[r2SCAN] HfNiGe in P63mc, (10-10) surface plane, thickness t = 7.0 Å: DOS near E_F (about ±0.2 eV) = 0.711 states/eV per atom